DFT results

With r2SCAN, we obtain for orthorhombic Cu₃PtY₂ (Pmm2) an atomic volume of 19 Å3/atom.
Calculations on rhombohedral F₆HgNi (R3̄) with r2SCAN+U yield a pressure derivative of the band gap of 24.8 meV/GPa, a calculated volumetric deformation potential of the energy gap of -0.92 eV, a calculated direct band gap deformation potential ∂Eg,dir/∂ln V of -0.92 eV and a bulk modulus (K) of 37.1 GPa.